Computed values

Formula	Space group	Case	Functional	Remark	Result
alpha-SnO	-	Y incorporated on the Sn sublattice, Δμ_Y = 0 eV, Δμ_Sn = 0 eV, relative to the elemental phases	r2SCAN+rVV10 with HSE06 band edges + a hydrogenic model with r2SCAN's band mass	an unsure finite-size correction; not checked against measurements	formation energy with Fermi level at valence band top (charge 0) -3.81 eV
amorphous InGaZnO4	-	Zn atom (bonded to 5 O; to 4 O without the defect; 2.40 Å from the defect) at interstitial H (charge -1; as a hydroxyl; nearest metals Zn at 2.4 Å, Zn at 2.5 Å, In at 2.6 Å, Zn at 3.0 Å and Ga at 3.4 Å)	r2SCAN	such values missed their lab check; a learned potential made the glass; metals trap two of the electrons, and in HSE06 such forms are almost never as stable as charge +1	quadrupole coupling C_Q of ⁶⁷Zn 23.3 MHz; field-gradient asymmetry η 0.88
the reaction Al(CH3CH(CH2)CH3)2(CH3)* → Al(CH3CH(CH2)CH3)(CH3)* + CH3CH(CH2)CH3* on Al-terminated γ-TiAl(110)	-	-	r2SCAN+rVV10//rev-vdW-DF2	this method puts whole depositions too far uphill; the slab's lower magnetic state isn't used	reaction energy (each species adsorbed separately) -0.11 eV
AlRu	Pm-3m, No. 221	vacancy-assisted W migration, on the Al sublattice, in a pair with one Al vacancy	RPBE on r2SCAN geometries	not checked against measurements; activation energies built on it missed their lab check	migration barrier (in all three dimensions) 4.17 eV; top of the highest hop in which the guest moves (above the lowest guest-vacancy pair) 4.17 eV
bare (0001) face of cobalt	-	tricarbonyl(trimethylenemethane)ruthenium adsorbed on a full inhibitor layer of aniline (bound by aniline → C6H6N* + ½ H2; 2.0 per nm²), less one molecule per cell,, slab cell with a surface area of 1.47 nm²	rev-vdW-DF2//r2SCAN+rVV10	not checked against measurements	molecular adsorption energy (negative if bound) -0.56 eV
Al–ligand bond scission in adsorbed Al(CH3CH(CH2)CH3)3Cl yielding surface-bound Al(CH3CH(CH2)CH3)2Cl and CH3CH(CH2)CH3 fragments on Al/Rh-terminated RhAl(110)	-	-	harmonic transition-state theory on r2SCAN+rVV10//rev-vdW-DF2	the same calculation in rev-vdW-DF2 missed its lab check on barriers; an adsorbate has partly split	log10 of the backward rate constant in s⁻¹ (300 °C, per site at unit coverages) -0.2
YAG (Al5Y3O12)	-	B at an interstitial site	r2SCAN with HSE06 band edges	a lower state may be missing; a further charge may be stable	highest stable charge 3 e; lowest stable charge -1 e
aqueous conversion of [Au(CH2N5)(H2O)] (linear, singlet, ligand bound by 1 ring N) to [Au(CH3N5)(OH)] (linear, singlet, ligand bound by 1 ring N, protonated at ring N)	-	balanced by liquid water; ligand, in any protonation state: 5-aminotetrazolate	LC-ωPBE-D3(BJ)/SMD//B3LYP-D4 with no outer waters	not checked against measurements	standard Gibbs energy change at 25 °C -2.5 kJ/mol
SeO2(OH) + OH dissociation channel of the isolated SeO2(OH)2 molecule	-	-	ωB97M-V//ωB97X-D3(BJ)	not checked against measurements	bond dissociation energy at 0 K 2.79 eV
Ga-Zn-O in the amorphous phase (Ga:Zn at. ratio 1:5)	-	O atom (bonded to 1 Ga and 2 Zn; 3.29 Å from the defect) at an O vacancy holding two H (charge +2; as one H on metal and a hydroxyl; the missing O was bonded to 4 Zn; nearest metals Zn at 2.1 Å, Zn at 2.2 Å, Zn at 2.3 Å, Zn at 2.8 Å and Zn at 3.7 Å)	LAK on r2SCAN geometries	such values missed their lab check; a learned potential made the glass	quadrupole coupling C_Q of ¹⁷O 5.49 MHz
pyrrole adsorbed on bare Ge(100), with buckled dimers (p(2×2))	-	molecular adsorption, coverage 0.78 nm⁻²	HSE06-D3//r2SCAN+rVV10	the same calculation in r2SCAN+rVV10 missed its lab check	adsorption energy (negative if bound) -1.11 eV
gas-phase reaction InMe2(nPr) → InMe2 + nPr	-	-	a collision-limit estimate on CCSD(T)//PBE0-D3(BJ)	not checked against measurements	log10 of an upper bound on the high-pressure rate constant in s⁻¹ (200 °C) -8.4; log10 of an upper bound on the high-pressure rate constant in s⁻¹ (300 °C) -3.5; log10 of an upper bound on the high-pressure rate constant in s⁻¹ (400 °C) 0.0
bare (111) face of iridium	-	reaction aniline → NHPh* + H* (by N-H scission), slab cell with a surface area of 1.02 nm²	optB88-vdW//r2SCAN+rVV10	r2SCAN+rVV10 missed its lab check on barriers	activation barrier (from the adsorbed state) 1.00 eV; transition-state energy (relative to the separated reactants) -1.13 eV
sphalerite (ZnS)	-	H at an interstitial site, lowest-energy state along the hop path	PBEsol	not checked against measurements	lowest principal value of the elastic dipole (positive if it expands the crystal) (charge +1, Fermi level at the valence band top) 5.8 eV; middle principal value of the elastic dipole (positive if it expands the crystal) (charge +1, Fermi level at the valence band top) 5.8 eV; highest principal value of the elastic dipole (positive if it expands the crystal) (charge +1, Fermi level at the valence band top) 8.2 eV
a-Si3N4 with 4.3 NH2/nm² and 4.3 NH/nm²	-	reaction Mo(CO)6 → Mo(CO)5* + CO at a full inhibitor layer of acetylacetone (enol) (bound by Hacac + NH2* → C5H7O2* + NH3; 3.4 per nm²), less one molecule per cell,, surface cell area 1.16 nm², p = 10 Pa	transition-state theory on r2SCAN+rVV10	not checked against measurements; from a constrained structure, not a true saddle; its edge-sharing tetrahedra may be unusually reactive; one patch of a glass that a learned potential made; the slab has a lower form; with estimated vibrations	log10 of the prefactor of the reaction from the adsorbed state in s⁻¹ (250 °C) 12.2; log10 of the rate constant of the reaction from the adsorbed state in s⁻¹ (250 °C) -6.5
reaction TiCl2(OH)2(g) + e⁻ → TiCl(OH)2⁺(g) + Cl(g) + 2e⁻	-	-	PBE0-D3(BJ)//ωB97X-D3(BJ)	not checked against measurements	thermochemical threshold energy at 0 K 11.96 eV
the gas-phase reaction CoH(PF3)4 → CoH(PF3)3 + PF3	-	-	rev-vdW-DF2//PBE0-D3(BJ)	the same calculation in ωB97M-V missed its lab check	reaction enthalpy at 298 K 177.9 kJ/mol
AlH on the mixed aluminum/nickel-terminated NiAl (110) surface	-	-	rev-vdW-DF2	-	shortest bond from adsorbate Al to surface Ni 2.37 Å; shortest bond from adsorbate Al to surface Al 2.79 Å; Al-H bond length within the adsorbate 1.59 Å
formerly bare MgO(100) after exchanging 8.5 O per nm² for F at 2 F per O	-	A = 1.41 nm² per surface cell	r2SCAN+rVV10	a rebuilt layer, which a real surface needn't reach	mean Bader charge before the modification (surface Mg bonded to 1 F of the added atoms) 1.74 e; mean Bader charge after the modification (surface Mg bonded to 1 F of the added atoms) 1.75 e; mean length of the intact back bonds to O before the modification (surface Mg bonded to 1 F of the added atoms) 2.102 Å; mean length of the intact back bonds to O after the modification (surface Mg bonded to 1 F of the added atoms) 2.097 Å
second intermediate in the aqueous cleavage of the Si-O bond of SiF3-OSi(OH)2F (a cluster model of SiO2) by F⁻	-	3 further explicit waters, etchant at 1 mol/L, associative path; at this point: adduct	ωB97M-V/SMD//B3LYP-D4	-	Si-O Wiberg bond order (bond to the leaving group) 0.56; intrinsic atomic orbital charge on the central Si 1.98 e; intrinsic atomic orbital charge on the leaving O -1.04 e
gas-phase ion-pair formation e⁻ + SiMe3(NHSiMe3) → SiMe3⁺ + NHSiMe3⁻ + e⁻	-	-	B2GP-PLYP-D3(BJ)//ωB97X-D3(BJ)	not checked against measurements	thermochemical threshold energy at 0 K 9.34 eV
Σ17 (410)[001] symmetric tilt grain boundary in bcc Nb	-	-	LAK + Landauer transport	the same calculation in r2SCAN missed its lab check; may depend on the cell's size	specific resistance 0.561 fΩ m²; mean electron reflection probability 51.6 %; Landauer conductance per area 0.9207 ×10¹⁵ S/m²
amorphous Al2O3 with 7.2 OH per nm²	-	reaction Mo(CO)6 → Mo(CO)5* + CO at a full inhibitor layer of acetylacetone (enol) (bound by Hacac + OH* → C5H7O2* + H2O; 3.6 per nm²), less one molecule per cell,, 1.11 nm² cell, gas at 10 Pa	transition-state theory on r2SCAN+rVV10	not checked against measurements; one patch of a glass that a learned potential made; the slab has a lower form; with estimated vibrations	log10 of the net rate per site in s⁻¹, ignoring competing reactions (150 °C) -13.7; log10 of the net rate per site in s⁻¹, ignoring competing reactions (250 °C) -11.0; log10 of the net rate per site in s⁻¹, ignoring competing reactions (350 °C) -9.1
gaseous vinyltrimethylsilane (SiMe3(vinyl))	-	C atom (bonded to H, C and Si), isolated molecule	HSE06 ΔSCF on r2SCAN+rVV10 geometries	-	core-level C 1s binding energy (from the vacuum level, calibrated to one measured line) 289.81 eV; core-level C 1s binding-energy shift (relative to C bonded to 4 H in gaseous CH4) -1.03 eV